[ωB97M-V/SMD//B3LYP-D4] first transition state in the aqueous cleavage of the Si-O bond of Si(NH2)2(OH)-OSiH3 (a cluster model of silicon oxynitride) by HF, 3 further explicit waters, etchant at 1 mol/L, associative path; at this point: Si-O forms: Si-O Wiberg bond order (bond to the leaving group) = 0.73, net atomic charge of the silicon centre from intrinsic atomic orbitals = 1.84 e, IAO atomic charge on the departing O atom = -1.01 e, Wiberg bond order (WBO) of the forming silicon–oxygen bond = 0.17
[PBEsol] Ti segregated at the Σ9 (114)[1-10] symmetric tilt grain boundary in fcc Cu, solute coverage of one atom per 1.08 nm² (remark: only its sign in r2SCAN was checked against measurements): free-surface minus interface segregation energy per solute atom (Rice-Wang, negative = embrittling), with the solute at its as-cleaved surface site = 0.40 eV
[r²SCAN] O_i in a-In-Ga-Zn-O (In:Ga:Zn = 3:1:1), charge -1, with O bonded to In at 2.21 Å, In at 2.27 Å (remark: a learned potential made the glass): Bader charge of that O = -0.75 e
[r2SCAN with HSE06 band edges] corundum (Al2O3), substitutional Ge impurity at the Al site (remark: a charge may not be stable; an unsure finite-size correction; the host's gap may be too narrow; this method missed its lab check): (2-/3-) charge transition level above the VBM = 7.99 eV, (2-/3-) charge transition level below the CBM = 0.12 eV